DFT results

chalcopyrite ZnGeAs2 [I-42d] by r²SCAN -> energy separation ΔE to the next valence band 0.02 eV
PbSnTeO6 [P-31c] by r²SCAN -> energy separation ΔE to the next valence band 1.01 eV
C38H34N6O2 [P-1] by r2SCAN+rVV10 -> energy separation ΔE to the next valence band 1.07 eV
C12H16FNO4 [P-1] by r2SCAN+rVV10 -> energy separation ΔE to the next valence band 0.02 eV
LuAcS3 [Cmcm] by r²SCAN -> energy separation ΔE to the next valence band 0.16 eV
Sr2ZrTe4 [Pbam] by r2SCAN+rVV10 -> energy separation ΔE to the next valence band 0.30 eV
Tl5AtF8 [I-4] by r²SCAN -> energy separation ΔE to the next valence band 0.46 eV
C4H7N2O3PZn [P2_12_12_1] by r2SCAN+rVV10 -> energy separation ΔE to the next valence band 0.00 eV
C5H8N2 [P2_1/c] by r2SCAN+rVV10 -> energy separation ΔE to the next valence band 0.00 eV
K2AgZnCl5 [Cmc2_1] by r2SCAN+rVV10 -> energy separation ΔE to the next valence band 0.00 eV
NaTl2AlBr6 [P-3m1] by r2SCAN+rVV10 -> energy separation ΔE to the next valence band 0.15 eV
SrLaAsS [R3m] by r2SCAN+rVV10 -> energy separation ΔE to the next valence band 0.00 eV
C8H12O2S [P2_1] by r2SCAN+rVV10 -> energy separation ΔE to the next valence band 0.00 eV
SmErNCl3 [C2/m] by r2SCAN+rVV10 -> energy separation ΔE to the next valence band 0.56 eV
TlCdSeCl [P3m1] by r2SCAN+rVV10 -> energy separation ΔE to the next valence band 0.20 eV
Ag2P3 [C2/m] by r²SCAN -> energy separation ΔE to the next valence band 0.04 eV